{"compound": "monoclinic PdPtS2", "space_group": "P2/m", "method": "MACE-MPA-0 (machine-learned potential)", "formation energy [eV/atom]": -0.43}
{"compound": "Na3LiC2O6", "space_group": "Cm", "method": "DFT-r2SCAN", "remark": "doubtful: it includes the strain energy of another functional's geometry", "formation energy [eV/atom]": -1.89}
{"compound": "trigonal GaAlAs2", "space_group": "P3m1", "system": "(11-20) face, 4.0 Å film", "method": "PBE+D3", "ionization energy [eV]": 5.51}
{"compound": "BiSb3Se4Te2", "system": "neutral Se vacancy (site 1 of 4) in a sheet, 20-atom cell", "method": "HSE06@PBE", "calculated widest gap near the Fermi level [eV]": 0.680, "calculated gap between filled and empty levels [eV]": 0.379}
{"compound": "monoclinic TaNbC2", "space_group": "C2/m", "system": "(010) face, 6.3 Å film", "method": "DFT-PBE", "calculated band gap [eV]": 0.00}
{"compound": "orthorhombic V3B4", "space_group": "Immm", "system": "(100) face, 4.4 Å film", "method": "DFT-PBEsol", "mean distance to the nearest neighbour [Å]": 1.927, "distance between the film's outermost nuclei [Å]": 2.958, "shortest distance between two atoms [Å]": 1.707}
{"compound": "monoclinic Be24HfMn", "space_group": "C2/m", "system": "neutral Be vacancy (site 1 of 10), 26-atom cell", "method": "DFT-PBE", "density of states within about 0.4 eV of the Fermi level [states/eV per atom]": 0.247, "spin polarisation near the Fermi level [%]": 2.54, "net spin moment of the cell [μB]": 2.531, "largest spin moment on one atom [μB]": 2.551}
{"compound": "tetragonal bismuth oxyiodide", "space_group": "P4/nmm", "system": "sheet, 1 layer", "method": "PBE+D3", "ionization energy [eV]": 6.27}